Task: estimate the hybrid DFT (HSE06) result for Nb2TiVS6O2 (C2/m) (remark: doubtful: it includes the strain energy of another functional's geometry).
Answer: mixing enthalpy with respect to Cmmm Nb2TiVO8 and Cmmm Nb2TiVS8 4.663 meV per atom